Calculated properties

VRu2Ir6 (C2/m) / DFT (r2SCAN) / reflectance (λ = 450 nm) 72 % / reflectance (λ = 550 nm) 73 % / reflectance (λ = 633 nm) 74 % / reflectance (λ = 650 nm) 74 %
tau-phase Tm2Ni21B6 / DFT (r2SCAN) / reflectance (λ = 450 nm) 48 % / reflectance (λ = 550 nm) 54 % / reflectance (λ = 633 nm) 56 % / reflectance (λ = 650 nm) 58 %